Simulation summary

Within r2SCAN meta-GGA, CsFe2As2 (I4/mmm) is found to have a B_0 of 35 GPa.